Computed values

- LaRuSi [P4/nmm], Ge substituting for Si, 1 in 8: r2SCAN+rVV10 density of states within about 0.4 eV of the Fermi level 0.658 states/eV per atom